- Ag2HgSiSeS3 [Cm]: the Wannier-Mott model (on r2SCAN's masses and permittivity) Eb (Wannier-Mott) 0.032 eV, effective Bohr radius of the Mott-Wannier exciton 31.6 Å